First-principles data

film of P21/c Bi2O3(11-1) on Fm-3m Ar(111)
functional: r2SCAN+rVV10 with HSE06 band edges
remark: this method missed its lab check
CBO (film relative to the substrate): -2.12 eV

ZnIn2TeSe3 (P1), Li on Zn's site
functional: r2SCAN+rVV10 with HSE06 band edges
remark: further charges may be stable
Franck-Condon shift dFC for capture of an electron by a center of charge 0: 0.24 eV
average vibrational quantum for electron capture by a centre of charge 0: 26 meV
lower-bound estimate of the Huang–Rhys parameter S for electron trapping in charge state 0: 9.4
classical barrier for electron capture by multiphonon emission at a center of charge 0: 1.52 eV
emission maximum assuming radiative electron capture by a center of charge 0: 1.21 eV
emission FWHM at room temperature for electron capture in charge state 0: 0.27 eV

NbMoRhIr (Pmmm)
functional: DFT-r2SCAN
unsigned quadrupole coupling constant (QCC) of Ir: 44.4 MHz
highest nuclear quadrupole resonance frequency of iridium: 23.2 MHz

tetragonal Sc2FeAl (P4/mmm)
functional: DFT-r2SCAN
energy width of the spin-wave spectrum: 762 meV

orthorhombic V4AuAl3 (Immm)
functional: DFT-r2SCAN
EFG Vzz (Au): 20.9 ×10²¹ V/m²
EFG asymmetry parameter η at the Au site: 0.05
unsigned quadrupole coupling constant (QCC) of Au: 276 MHz
highest nuclear quadrupole resonance frequency of gold: 138 MHz

hexagonal La3PdPt2Sn3 (P-62m)
functional: DFT-r2SCAN
EFG asymmetry parameter η at the La site: 0.29

orthorhombic Pd2AuAs (Cmcm), Mössbauer signal from 197Au nuclei
functional: DFT-r2SCAN
quadrupole splitting ΔEQ of Au: 0.95 mm/s
EFG Vzz (Au): 8.70 ×10²¹ V/m²
EFG asymmetry parameter η at the Au site: 0.43

tetragonal BaLa2PdO5 (P4/mbm), valence-band holes
functional: HSE06 + spin-orbit coupling
remark: The holes are so heavy that they may hop rather than move in bands, which the calculation assumes
Seebeck coefficient at 600 K and a carrier concentration of 1e+18 cm⁻³: 866 μV K⁻¹
Seebeck coefficient at 600 K and a carrier concentration of 1e+19 cm⁻³: 668 μV K⁻¹
Seebeck coefficient at 600 K and a carrier concentration of 1e+20 cm⁻³: 469 μV K⁻¹
Seebeck coefficient at 600 K and a carrier concentration of 1e+21 cm⁻³: 270 μV K⁻¹

monoclinic BaSr3Ir (P21)
functional: r2SCAN+rVV10
EFG Vzz (Ba): 2.34 ×10²¹ V/m²
EFG asymmetry parameter η at the Ba site: 0.63
unsigned quadrupole coupling constant (QCC) of Ba: 13.4 MHz
highest nuclear quadrupole resonance frequency of barium: 7.11 MHz
EFG Vzz (Ir): 8.67 ×10²¹ V/m²
EFG asymmetry parameter η at the Ir site: 0.67

L21 Fe2VSi
functional: r2SCAN + spin-orbit coupling
magnetic anisotropy energy density: -0.96 MJ/m³
MCA energy: -0.13 meV per magnetic atom

rhombohedral Rb6OCl3 (R-3c)
functional: r2SCAN+rVV10
nearest-neighbour bond length d(Rb–O): 2.69 angstrom
nearest-neighbour bond length d(Rb–Cl): 3.34 angstrom

Y7Ni2S2 (Imm2)
functional: DFT-r2SCAN
EFG asymmetry parameter η at the Ni site: 0.49

trigonal Cu2GaRuO4 (P-3m1)
functional: DFT-r2SCAN
E_form: -1.13 eV per atom

hexagonal Cs2BO3 (P63/mmc)
functional: r2SCAN shifted to the HSE06 gap
α at 589 nm (direct transitions only): 12 per μm

rhombohedral Y2FeAl3 (R-3m)
functional: DFT-r2SCAN
Y magnetic moment: -0.05 μB

InAsSb (12.5% Sb)–InAsSb (50% Sb) heterointerface, strained to InAs (110)
functional: HSE06 + spin-orbit coupling
VBO (first layer relative to the second layer): -0.351 eV
calculated energy gap of the second layer: 0.142 eV

1T-TaSe2/ML PdSe2 contact
functional: r2SCAN+rVV10
shift of the vacuum level caused by the 2D overlayer: 0.010 eV

WMo2Se4S2 (P3m1)
functional: r2SCAN+rVV10 shifted to the HSE06 gap
α at 589 nm (direct transitions only): 11 per μm

trigonal Bi4As2S3 (P-3m1)
functional: r2SCAN + spin-orbit coupling
remark: The undoped crystal's own electrons and holes change the coefficient by 10 μV/K or more up to 10¹⁹ per cm³ at 300 K, up to 10²⁰ at 600 K and up to 10²⁰ at 900 K, and the second set's often at heavier doping and lower temperature too. Those values hang on the gap, and on giving electrons and holes the same relaxation time. r2SCAN usually makes a gap too narrow. HSE06 gives these bands a gap of 0.10 eV
undoped a-axis Seebeck coefficient at 600 K: 19 μV K⁻¹
undoped a-axis Seebeck coefficient at 900 K: -1 μV K⁻¹

hexagonal Mo2Se3S (P-6m2), valence-band holes
functional: r2SCAN + spin-orbit coupling
remark: The undoped crystal's own electrons and holes change the coefficient by 10 μV/K or more up to 10¹⁹ per cm³ at 600 K and up to 10¹⁹ at 900 K, and the second set's often at heavier doping and lower temperature too. Those values, of which some even have their sign reversed, hang on the gap, and on giving electrons and holes the same relaxation time. r2SCAN usually makes a gap too narrow
peak thermoelectric power factor per relaxation time at room temperature for a thermopower magnitude of 100 μV/K or more: 4.0 ×10¹⁰ W/(m K² s)
peak thermoelectric power factor per relaxation time at 600 K for a thermopower magnitude of 100 μV/K or more: 20 ×10¹⁰ W/(m K² s)

Hf3Fe2In3 (P-62m)
functional: DFT-r2SCAN
Curie transition temperature: 449 K
magnetic transition temperature from mean-field theory (MFT): 592 K
θCW: 592 K

Zr2N2S (P63/mmc)
functional: r2SCAN + spin-orbit coupling
remark: The undoped crystal's own electrons and holes change the coefficient by 10 μV/K or more up to 10¹⁸ per cm³ at 900 K, and the second set's often at heavier doping and lower temperature too. Those values hang on the gap, and on giving electrons and holes the same relaxation time. r2SCAN usually makes a gap too narrow. HSE06 gives these bands a gap of 1.43 eV
thermoelectric power of the undoped crystal at 900 K: -99 μV K⁻¹

monoclinic Ba3Ca2Si2N6 (C2/c), Cr_Ca
functional: r2SCAN with HSE06 band edges
remark: further charges may be stable
(+3/+2) triple donor level above the valence band: 0.42 eV

orthorhombic MgSn2O3 (Pnma), Co_Mg
functional: r2SCAN with HSE06 band edges
(0/-1) acceptor level below the conduction band: 0.10 eV